Computed values

compound; space group; case; method; remark; result; measured
Ca5CdCu2; I4/mcm, #140; neutral missing Cu atom, 32-atom supercell, referenced to the pure elements; SevenNet-0 (machine-learned potential); -; E_form 0.43 eV; -
Ga4IrRu2Sr; R-3m, #166; -; PBEsol; -; electronic density of states near the Fermi level (within about 0.4 eV) 0.519 states/eV per atom; -
Br6GePb2; P-31m, #162; atomically thin sheet, 2-layer stack; r2SCAN+rVV10; -; "average nearest-neighbour interatomic distance 2.835 angstrom; out-of-plane distance between the outermost atoms 9.655 angstrom; mean interlayer distance 6.345 angstrom"; -
AgIn; P21/m, #11; (100) surface plane, film thickness 6.5 Å; LDA; -; calculated electronic band gap 0.00 eV; -
hexagonal GeSb4Te7; P-3m1; Y substituting for Sb (site 1 of 2), 1 in 12; LDA; doubtful: it includes the strain energy of another functional's geometry; ΔE_sub -2.75 eV; -
Mg2GeO4; Fd-3m; Pb substituting for Mg, 1 in 16; PBEsol; -; ΔE_sub 6.03 eV; -
NbSe2; P63/mmc; -; r2SCAN+D3(BJ); doubtful: the cell's symmetry or starting geometry may have kept it from a lower structure; electronic density of states near the Fermi level (within about 0.4 eV) 0.609 states/eV per atom; -
Mg4Zn3; P6/mmm; neutral Zn vacancy, 42-atom cell, Zn-rich; PET-OMAD-S (machine-learned potential); -; E_form 0.79 eV; -
L12 Ni3Sn; Pm-3m; Ag substituting for Sn, 1 in 8; PBEsol; -; electronic density of states near the Fermi level (within about 0.4 eV) 1.079 states/eV per atom; -
Cd3MgS3Se; P3m1, #156; (11-20) surface plane, film thickness 6.2 Å; LDA; doubtful: it includes the strain energy of another functional's geometry; surface energy 0.53 J/m^2; -
ZnSnPSb; Cc; -; LDA; -; calculated gap between the highest occupied and lowest unoccupied levels 0.125 eV; -
Co4Ni2PdPt5; Imm2, #44; -; EAM (force field); -; Debye temperature from elastic constants 288.4 K; -
Cd5S2Se3; Cm; neutral S vacancy (site 2 of 2), 30-atom cell, from the pure elements; r2SCAN+rVV10; -; E_form 3.16 eV; -
bismuth orthoniobate (BiNbO4); P-1, #2; -; r2SCAN; -; ΔHf -2.35 eV/atom; -
Fe3PtPd2; Cmmm; neutral Pd-on-Fe antisite (next to 4 Fe, 6 Pd and 2 Pt), 36-atom cell; PBEsol; -; "electronic density of states near the Fermi level (within about 0.4 eV) 0.786 states/eV per atom; spin polarization near the Fermi level -46.12 %; cell spin magnetic moment 56.38 μ_B; highest spin magnetic moment among all atomic sites 3.016 μ_B"; -
Co2Cu2Se8SnTi; C2/m, #12; -; r2SCAN; -; electronic density of states near the Fermi level (within about 0.4 eV) 0.311 states/eV per atom; -
Co3Si; I4/mcm, #140; -; HSEsol; -; calculated electronic band gap 0.00 eV; Co3Si (phase not stated): band gap 0 eV (metallic, no gap)
B4Ta3; Immm, #71; Sr replacing Ta (7-fold site), site fraction 1/15; N12; doubtful: it includes the strain energy of another functional's geometry; ΔE_sub 5.37 eV; -
Nb3Cu2Al4; C2/m; -; SG4; -; electronic density of states near the Fermi level (within about 0.4 eV) 0.600 states/eV per atom; -
BrCl5N2Y4; Cm, #8; -; SevenNet-l3i5+D3(BJ) (machine-learned potential); -; ΔHf -2.25 eV/atom; -
CdO2Zn; I-42d, #122; Al replacing Zn, site fraction 1/8; r2SCAN; -; "a 4.888 angstrom; c-axis lattice parameter 9.189 angstrom; mean dopant–neighbour distance over the 4 closest atoms 1.786 angstrom; relative variation of the volume per atom -0.756 %"; -
CdS2Zn; Pmm2, #25; neutral missing Cd atom (site 1 of 2), supercell of 24 atoms; r2SCAN; -; "average outward movement of the atoms coordinating the defect site -0.121 angstrom; displacement d_max of the most displaced host atom 0.182 angstrom"; -
potassium hexafluoroiridate(V) (KIrF6); -; slab cut parallel to the (11-20) plane, slab thickness of about 8 Å, surface indexed in the ordered cell; optPBE-vdW; -; highest spin magnetic moment among all atomic sites 1.244 μ_B; -
CdHgTe2; Pnma, #62; (001) surface plane, film thickness 18.0 Å; PBEsol; -; "average nearest-neighbour interatomic distance 2.768 angstrom; separation of the film's two opposite outermost atomic planes 15.28 angstrom; minimum interatomic distance 2.724 angstrom"; -
PdNF; P-1; neutral F vacancy, 36-atom cell; PBEsol; -; electronic density of states near the Fermi level (within about 0.4 eV) 0.314 states/eV per atom; -
AuHf4Rh; P4/mmm, #123; neutral missing Hf atom (12-fold site), supercell of 24 atoms; HSE06; -; electronic density of states near the Fermi level (within about 0.4 eV) 0.630 states/eV per atom; -
N2TeZr2; P63/mmc, #194; (11-20) surface plane, film thickness 5.5 Å; r2SCAN; -; ionization potential 5.78 eV; -
EuMoO4; I41/a; (001) surface, 5.8 Å film; PBEsol; -; ionization potential 3.68 eV; -
Se6VZr2; R-3, #148; -; r2SCAN+D3(BJ); -; "a 6.354 angstrom; c-axis lattice parameter 18.20 angstrom; theoretical density 5.537 g/cm³; average nearest-neighbour interatomic distance 2.580 angstrom; average distance between Zr and its 6 nearest neighbours 2.669 angstrom"; -
Cd3HgS2Te2; P3m1, #156; (11-20) surface plane, film thickness 4.4 Å; HSE06; -; EA 3.24 eV; -
ThCr2Si2-type Co2Si2Sr; -; neutral missing Co atom, 25-atom supercell, referenced to the pure elements; optB86b-vdW; doubtful: it includes the strain energy of another functional's geometry; E_form 1.47 eV; -
CoAg3Al3; R3m; (11-20) surface, 5.7 Å film; PBEsol; doubtful: the cells may differ in a second way, such as a distortion that only some of them made, so their differences needn't come from the stated change; "electronic density of states near the Fermi level (within about 0.2 eV) 0.479 states/eV per atom; spin polarization near the Fermi level -17.62 %"; -